DFT results

Formula; Theory; Remark; Segregation energy from its most stable site in bulk Cu (negative if bound) [eV]
Mn diffusion along the Σ3(111)[1-10] symmetric tilt GB in fcc Cu; DFT (PBEsol); the same calculation in r2SCAN missed its lab check; 0.02